First-principles data

| crystal | space group | case | functional | result |
|---|---|---|---|---|
| Zr2V2GeSi | P4mm | - | SevenNet-l3i5 (machine-learned potential) | K$_{0}$ 136 GPa |
| ilmenite-type MnSnO3 | R-3 | - | PBEsol+U | largest local magnetic moment (spin contribution) 4.598 Bohr magnetons |
| Gd2Ru2O7 | I41/amd | - | PBE+U | largest local magnetic moment (spin contribution) 6.830 Bohr magnetons |
| alpha-CaF$_{2}$ | - | [001] axis strained by +1%, remaining dimensions unchanged | PBE+D3(BJ) | lowest zone-center optical phonon frequency (negative if imaginary) 239.7 1/cm |
| Zn3InScO6 | R3m | - | r²SCAN | formation energy from the elements -2.11 eV per atom |
| tetragonal ZnCd$_{2}$ | I4/mmm, #139 | - | PBEsol | mean density of states in a window of roughly ±0.2 eV centred on E$_{F}$ 0.356 states/eV per atom; ⟨v$_{F}$⟩ 12.92 10⁵ m/s |
| monoclinic Ni$_{3}$CoGe$_{4}$ | Pm, #6 | (001) in-plane biaxial strain of -3.6%, no out-of-plane cell relaxation | PBEsol | average nearest-neighbor distance ⟨d$_{NN}$⟩ 2.271 angstrom; minimum first-shell coordination distance d$_{min}$ of Ge 2.259 angstrom; longest Ge–X distance (X = first-shell neighbor) 2.709 angstrom |
| tetragonal Ni$_{2}$Pt$_{3}$Co$_{5}$ | P4/mmm, #123 | - | PBEsol | magnetic moment per atom 1.11 μ_B/atom |